| compound | space group | method | remark | E_f [eV atom⁻¹] |
|---|---|---|---|---|
| AuLaSe2 | Pnnm | BEEF-vdW | - | -1.31 |
| AgZnPd6Fe4 | I4/mmm | LDA | doubtful: it includes the strain energy of another functional's geometry | -0.04 |
| ZnPt7 | Fm-3m | rev-vdW-DF2 | - | -0.19 |
| EuMn2As2 | P-3m1 | PBEsol | not the ground state | -0.53 |
| Rb2SBr4 | I4/mmm | PET-OMat-S (machine-learned potential) | - | -1.12 |
| CaYCuS3 | C2/m | r²SCAN+D3(BJ)-ATM | - | -1.92 |
| NiCuScY | F-43m | LDA | - | -0.32 |
| Pb4SeTe3 | P4/mmm | PET-OMAD-S (machine-learned potential) | - | -0.40 |
| Hg5Se2Te3 | R3m | r2SCAN | - | -0.21 |
| Mg2BN2Br | C2/c | PBEsol+SOC | - | -1.14 |
| VSrNO2 | P4mm | HSE06 | - | -2.21 |
| Ga3InNSb3 | Cm | r2SCAN | - | 0.15 |